[LDA] WMo3Se8 in P-6m2, no. 187, biaxial ε_∥ = -3%, (0001) plane: calculated smallest direct gap = 1.577 eV
[DD-PBE0] Li6PO5I in F-43m, +2% biaxial strain in the (001) plane: calculated smallest direct gap = 8.136 eV